Simulation summary

* In₂AlP₃ in P3m1, trigonal: r²SCAN shear modulus (Hill average) 39.17 GPa, Young's modulus (Hill average) 99.98 GPa, elastic constant C11 133.9 GPa, elastic constant C12 48.14 GPa, elastic constant C13 40.01 GPa